| compound | case | theory | remark | ΔEB(O 1s, initial state) with respect to the pristine-film O average [eV] | initial-state oxygen 1s core-electron binding energy minus that of the same atom without the defect [eV] |
|---|---|---|---|---|---|
| amorphous In-Ga-Zn oxide (In:Ga:Zn = 3:1:1) | O atom (bonded to 3 In and 1 Zn; to 3 In without the defect; 3.90 Å from the defect) at interstitial H (charge +1; as a hydroxyl; nearest metals Zn at 2.3 Å, Zn at 2.5 Å, In at 2.6 Å, In at 2.8 Å and In at 2.8 Å) | r2SCAN | not checked against measurements; a learned potential made the glass; includes a lasting rearrangement of the glass; without the cell's charged background, about 0.2 eV higher per unit of positive charge; with the core hole its sign may differ | 0.25 | 0.27 |
| amorphous In-Ga-Zn-O (In:Ga:Zn = 1:2:1) | O atom (neighbours Ga at 1.85 Å (which has 4 O), Ga at 1.86 Å (4 O), Zn at 2.00 Å (4 O); 3.36 Å from the defect) at an O vacancy (charge +2; the missing O was bonded to 2 Ga and 1 Zn; nearest metals Zn at 2.1 Å, Ga at 2.3 Å, Ga at 2.9 Å, Ga at 3.0 Å and Zn at 3.7 Å) | r2SCAN | not checked against measurements; a learned potential made the glass; without the cell's charged background, about 0.2 eV higher per unit of positive charge; with the core hole its sign may differ | 0.02 | -0.42 |
| amorphous Ga-Zn oxide (Ga:Zn = 5:1) | O atom (bonded to 3 Ga; 3.11 Å from the defect) at an O vacancy holding two H (charge 0; as two H on metals; the missing O was bonded to 2 Ga and 1 Zn; nearest metals Ga at 1.7 Å, Ga at 1.9 Å, Zn at 2.0 Å, Ga at 3.0 Å and Ga at 3.2 Å) | r2SCAN | not checked against measurements; a learned potential made the glass; with the core hole its sign may differ | -0.20 | -0.18 |
| amorphous In-Ga-Zn-O (In:Ga:Zn = 3:2:1) | O atom (bonded to 1 In, 1 Ga and 2 Zn; 3.87 Å from the defect) at interstitial H (charge +1; as a hydroxyl; nearest metals Ga at 2.5 Å, In at 2.6 Å, In at 2.8 Å, In at 3.1 Å and In at 3.3 Å) | r2SCAN | not checked against measurements; a learned potential made the glass; without the cell's charged background, about 0.2 eV higher per unit of positive charge; with the core hole its sign may differ | 0.35 | 0.14 |
| amorphous InGaZnO4 (a-InGaZnO4) | O atom (bonded to 1 Ga and 3 Zn; 3.66 Å from the defect) at an O vacancy with one H 4.2 Å away (charge -1; as H on metal; the missing O was bonded to 2 In, 1 Ga and 1 Zn; the metals nearest to the vacant site are In at 1.6 Å, In at 2.0 Å, Zn at 2.2 Å, Ga at 3.3 Å and Ga at 3.4 Å) | r2SCAN | not checked against measurements; a learned potential made the glass; metals trap two of the electrons, and in HSE06 such forms are almost never as stable as charge +1; without the cell's charged background, about 0.2 eV higher per unit of positive charge; with the core hole its sign may differ | 0.14 | -0.32 |
| amorphous oxide of In and Zn in the atomic ratio 5:1 | O atom (bonded to 3 In; 1.57 Å from the defect) at interstitial H (charge +1; as a hydroxyl; nearest metals In at 2.6 Å, In at 2.7 Å, In at 2.8 Å, In at 2.9 Å and In at 3.0 Å) | r2SCAN | not checked against measurements; a learned potential made the glass; without the cell's charged background, about 0.2 eV higher per unit of positive charge; with the core hole its sign may differ | 0.17 | 0.34 |
| amorphous In-Ga oxide (In:Ga = 1:5) | O atom (neighbours Ga at 1.90 Å (which has 4 O), Ga at 1.90 Å (3 O), Ga at 1.97 Å (5 O); 2.42 Å from the defect) at an O vacancy holding one H (charge -1; as H on metal; the missing O was bonded to 3 Ga; nearest metals Ga at 1.7 Å, Ga at 1.8 Å, Ga at 2.2 Å, In at 3.2 Å and Ga at 3.4 Å) | r2SCAN | not checked against measurements; a learned potential made the glass; metals trap two of the electrons, and in HSE06 such forms are almost never as stable as charge +1; without the cell's charged background, about 0.2 eV higher per unit of positive charge; with the core hole its sign may differ | 0.53 | 1.32 |
| amorphous oxide of In and Ga in the atomic ratio 2:1 | O atom (neighbours In at 2.05 Å (which has 5 O), In at 2.09 Å (5 O), In at 2.19 Å (6 O); 2.8 Å from the defect) at interstitial H (charge -1; as H on metal; nearest metals Ga at 1.6 Å, In at 2.3 Å, In at 2.9 Å, In at 3.5 Å and In at 3.6 Å) | r2SCAN | not checked against measurements; a learned potential made the glass; usually not the lowest form at this charge; includes a lasting rearrangement of the glass; without the cell's charged background, about 0.2 eV higher per unit of positive charge; with the core hole its sign may differ | -0.63 | -0.65 |
| amorphous In-Ga-Zn-O (In:Ga:Zn = 10:1:1) | O atom (neighbours Zn at 1.96 Å (which has 4 O), In at 2.15 Å (5 O), In at 2.27 Å (6 O), In at 2.33 Å (6 O); 2.14 Å from the defect) at an O vacancy (charge +2; the missing O was bonded to 2 In and 2 Zn; nearest metals Zn at 2.2 Å, In at 2.3 Å, In at 2.5 Å, Zn at 2.5 Å and In at 3.4 Å) | r2SCAN | not checked against measurements; a learned potential made the glass; without the cell's charged background, about 0.2 eV higher per unit of positive charge; with the core hole its sign may differ | 0.08 | 0.40 |
| amorphous oxide of In and Zn in the atomic ratio 2:1 | O atom (bonded to 3 In and 1 Zn; 2.72 Å from the defect) at interstitial H (charge -1; as H on metal; nearest metals Zn at 1.9 Å, In at 2.0 Å, Zn at 2.1 Å, Zn at 2.8 Å and In at 3.3 Å) | r2SCAN | not checked against measurements; a learned potential made the glass; usually not the lowest form at this charge; without the cell's charged background, about 0.2 eV higher per unit of positive charge; with the core hole its sign may differ | -0.45 | -0.29 |
| amorphous Ga2O3 (a-Ga2O3) | O atom (bonded to 3 Ga; 3.00 Å from the defect) at interstitial H (charge -1; as H on metal; nearest metals Ga at 1.5 Å, Ga at 2.5 Å, Ga at 2.8 Å, Ga at 3.2 Å and Ga at 3.4 Å) | r2SCAN | not checked against measurements; a learned potential made the glass; usually not the lowest form at this charge; without the cell's charged background, about 0.2 eV higher per unit of positive charge; with the core hole its sign may differ | -0.48 | -0.64 |
| amorphous oxide of In and Ga in the atomic ratio 1:2 | O atom (bonded to 3 Ga; 3.91 Å from the defect) at interstitial H (charge -1; as a hydroxyl; nearest metals Ga at 2.4 Å, In at 2.7 Å, Ga at 2.8 Å, Ga at 3.1 Å and Ga at 3.2 Å) | r2SCAN | not checked against measurements; a learned potential made the glass; metals trap two of the electrons, and in HSE06 such forms are almost never as stable as charge +1; includes a lasting rearrangement of the glass; without the cell's charged background, about 0.2 eV higher per unit of positive charge; with the core hole its sign may differ | 0.72 | 0.48 |
| amorphous oxide of In and Ga in the atomic ratio 3:1 | O atom (bonded to 4 In; 3.55 Å from the defect) at interstitial H (charge -1; as H on metal; nearest metals Ga at 1.6 Å, In at 2.3 Å, In at 3.0 Å, Ga at 3.4 Å and In at 3.5 Å) | r2SCAN | not checked against measurements; a learned potential made the glass; usually not the lowest form at this charge; includes a lasting rearrangement of the glass; without the cell's charged background, about 0.2 eV higher per unit of positive charge; with the core hole its sign may differ | 0.10 | -0.14 |
| amorphous In-Ga-Zn-O (In:Ga:Zn = 1:1:2) | O atom (bonded to 2 In and 2 Zn; 3.69 Å from the defect) at an O vacancy with one H 2.1 Å away (charge -1; as H on metal; the missing O was bonded to 2 Ga and 1 Zn; the metals nearest to the vacant site are Ga at 1.4 Å, Ga at 1.4 Å, Zn at 2.1 Å, In at 3.1 Å and Zn at 3.1 Å) | r2SCAN | not checked against measurements; a learned potential made the glass; metals trap two of the electrons, and in HSE06 such forms are almost never as stable as charge +1; without the cell's charged background, about 0.2 eV higher per unit of positive charge; with the core hole its sign may differ | -0.22 | -0.11 |
| amorphous In-Ga-Zn-O (In:Ga:Zn = 1:3:6) | O atom (bonded to 1 In and 3 Zn; 3.55 Å from the defect) at interstitial H (charge -1; as H on metal; nearest metals Zn at 1.7 Å, Zn at 1.9 Å, Zn at 2.0 Å, Zn at 3.1 Å and Zn at 3.4 Å) | r2SCAN | not checked against measurements; a learned potential made the glass; usually not the lowest form at this charge; includes a lasting rearrangement of the glass; without the cell's charged background, about 0.2 eV higher per unit of positive charge; with the core hole its sign may differ | -0.01 | 0.00 |
| amorphous In-Ga oxide (In:Ga = 1:1) | O atom (bonded to 1 In and 2 Ga; 2.75 Å from the defect) at interstitial H (charge +1; as a hydroxyl; nearest metals Ga at 2.5 Å, In at 2.6 Å, Ga at 2.6 Å, Ga at 2.7 Å and In at 2.8 Å) | r2SCAN | not checked against measurements; a learned potential made the glass; includes a lasting rearrangement of the glass; without the cell's charged background, about 0.2 eV higher per unit of positive charge; with the core hole its sign may differ | 0.15 | 0.21 |
| amorphous oxide of Ga and Zn in the atomic ratio 1:1 | O atom (bonded to 2 Ga and 1 Zn; 2.92 Å from the defect) at an O vacancy (charge +2; the missing O was bonded to 2 Ga and 1 Zn; nearest metals Ga at 2.0 Å, Ga at 2.4 Å, Zn at 2.7 Å, Ga at 3.5 Å and Ga at 3.7 Å) | r2SCAN | not checked against measurements; a learned potential made the glass; without the cell's charged background, about 0.2 eV higher per unit of positive charge; with the core hole its sign may differ | 0.32 | 0.39 |
| amorphous oxide of In and Zn in the atomic ratio 1:5 | O atom (bonded to 4 Zn; 3.78 Å from the defect) at interstitial H (charge +1; as a hydroxyl; nearest metals Zn at 2.3 Å, Zn at 2.4 Å, In at 2.5 Å, In at 2.7 Å and Zn at 2.9 Å) | r2SCAN | not checked against measurements; a learned potential made the glass; without the cell's charged background, about 0.2 eV higher per unit of positive charge; with the core hole its sign may differ | 0.35 | 0.03 |
| amorphous In-Ga-Zn-O (In:Ga:Zn = 5:1:3) | O atom (bonded to 3 In and 1 Zn; 4.00 Å from the defect) at an O vacancy holding one H (charge -1; as H on metal; the missing O was bonded to 4 In; nearest metals In at 1.8 Å, In at 1.9 Å, In at 2.1 Å, In at 2.8 Å and Ga at 3.7 Å) | r2SCAN | not checked against measurements; a learned potential made the glass; it may ionize in a larger cell; metals trap two of the electrons, and in HSE06 such forms are almost never as stable as charge +1; without the cell's charged background, about 0.2 eV higher per unit of positive charge; with the core hole its sign may differ | -0.07 | -0.09 |
| amorphous In-Ga-Zn oxide (In:Ga:Zn = 2:1:3) | O atom (bonded to 1 In, 2 Ga and 1 Zn; 3.32 Å from the defect) at two interstitial H from a split H2 (charge 0; as one H on metal and a hydroxyl; the metals nearest to either H are Zn at 1.7 Å, Zn at 1.8 Å, Zn at 2.2 Å, In at 2.6 Å and In at 2.8 Å) | r2SCAN | not checked against measurements; a learned potential made the glass; with the core hole its sign may differ | 0.47 | 0.02 |
| amorphous oxide of Ga and Zn in the atomic ratio 1:2 | O atom (bonded to 1 Ga and 3 Zn; 3.60 Å from the defect) at interstitial H (charge -1; as H on metal; nearest metals Zn at 1.6 Å, Zn at 1.6 Å, Ga at 3.0 Å, Zn at 3.5 Å and Zn at 3.6 Å) | r2SCAN | not checked against measurements; a learned potential made the glass; usually not the lowest form at this charge; includes a lasting rearrangement of the glass; without the cell's charged background, about 0.2 eV higher per unit of positive charge; with the core hole its sign may differ | 0.02 | 0.23 |
| amorphous oxide of In and Zn in the atomic ratio 1:2 | O atom (bonded to 1 In and 3 Zn; 2.67 Å from the defect) at an O vacancy (charge +2; the missing O was bonded to 2 In and 1 Zn; nearest metals In at 2.1 Å, Zn at 2.2 Å, In at 2.3 Å, Zn at 2.6 Å and Zn at 3.2 Å) | r2SCAN | not checked against measurements; a learned potential made the glass; without the cell's charged background, about 0.2 eV higher per unit of positive charge; with the core hole its sign may differ | -0.04 | 0.39 |
| amorphous Ga-Zn oxide (Ga:Zn = 1:5) | O atom (bonded to 4 Zn; 3.89 Å from the defect) at interstitial H (charge -1; as H on metal; nearest metals Zn at 1.7 Å, Zn at 1.7 Å, Ga at 2.9 Å, Zn at 3.2 Å and Zn at 3.2 Å) | r2SCAN | not checked against measurements; a learned potential made the glass; usually not the lowest form at this charge; without the cell's charged background, about 0.2 eV higher per unit of positive charge; with the core hole its sign may differ | -0.26 | -0.12 |
| amorphous oxide of In and Zn in the atomic ratio 1:3 | O atom (bonded to 1 In and 4 Zn; 3.37 Å from the defect) at an O vacancy (charge +2; the missing O was bonded to 4 Zn; nearest metals Zn at 1.9 Å, Zn at 2.1 Å, Zn at 2.4 Å, Zn at 2.9 Å and Zn at 2.9 Å) | r2SCAN | not checked against measurements; a learned potential made the glass; without the cell's charged background, about 0.2 eV higher per unit of positive charge; with the core hole its sign may differ | 0.02 | -0.06 |
| amorphous In-Ga-Zn-O (In:Ga:Zn = 1:4:1) | O atom (bonded to 3 Ga; 2.99 Å from the defect) at an O vacancy holding one H (charge +1; as H on metal; the missing O was bonded to 1 In and 3 Ga; nearest metals Ga at 1.9 Å, Ga at 2.1 Å, Ga at 2.5 Å, In at 2.5 Å and Ga at 3.2 Å) | r2SCAN | not checked against measurements; a learned potential made the glass; without the cell's charged background, about 0.2 eV higher per unit of positive charge; with the core hole its sign may differ | -0.15 | 0.22 |
| amorphous In-Ga-Zn-O (In:Ga:Zn = 5:1:6) | O atom (bonded to 1 In and 2 Ga; 3.23 Å from the defect) at an O vacancy (charge 0; the missing O was bonded to 2 In and 2 Zn; nearest metals In at 1.8 Å, In at 1.9 Å, Zn at 2.0 Å, Zn at 2.6 Å and Ga at 3.7 Å) | r2SCAN | not checked against measurements; a learned potential made the glass; with the core hole its sign may differ | 0.83 | -0.05 |
| amorphous In-Ga-Zn oxide (In:Ga:Zn = 1:1:4) | O atom (bonded to 2 In and 2 Zn; 2.69 Å from the defect) at interstitial H (charge -1; as H on metal; nearest metals Zn at 1.7 Å, In at 2.0 Å, Zn at 2.8 Å, In at 3.3 Å and Zn at 3.4 Å) | r2SCAN | not checked against measurements; a learned potential made the glass; usually not the lowest form at this charge; without the cell's charged background, about 0.2 eV higher per unit of positive charge; with the core hole its sign may differ | 0.56 | -0.24 |
| amorphous In-Ga-Zn-O (In:Ga:Zn = 4:1:1) | O atom (bonded to 2 In, 1 Ga and 1 Zn; 3.07 Å from the defect) at an O vacancy (charge +2; the missing O was bonded to 3 In; nearest metals In at 2.3 Å, In at 2.4 Å, In at 2.8 Å, In at 3.6 Å and In at 3.6 Å) | r2SCAN | not checked against measurements; a learned potential made the glass; includes a lasting rearrangement of the glass; without the cell's charged background, about 0.2 eV higher per unit of positive charge; with the core hole its sign may differ | 0.41 | 0.49 |
| amorphous In-Ga-Zn-O (In:Ga:Zn = 2:3:1) | O atom (bonded to 1 In, 2 Ga and 1 Zn; 3.31 Å from the defect) at an O vacancy (charge +2; the missing O was bonded to 1 In, 1 Ga and 1 Zn; nearest metals Zn at 1.7 Å, Ga at 1.9 Å, In at 2.3 Å, Ga at 3.5 Å and Ga at 3.8 Å) | r2SCAN | not checked against measurements; a learned potential made the glass; without the cell's charged background, about 0.2 eV higher per unit of positive charge; with the core hole its sign may differ | 1.07 | 0.40 |
| amorphous In-Ga-Zn oxide (In:Ga:Zn = 2:1:2) | O atom (bonded to 2 In, 1 Ga and 1 Zn; 3.69 Å from the defect) at interstitial H (charge +1; as a hydroxyl; nearest metals Zn at 2.5 Å, Zn at 2.6 Å, In at 2.8 Å, In at 2.8 Å and In at 3.2 Å) | r2SCAN | not checked against measurements; a learned potential made the glass; includes a lasting rearrangement of the glass; without the cell's charged background, about 0.2 eV higher per unit of positive charge; with the core hole its sign may differ | -0.13 | 0.51 |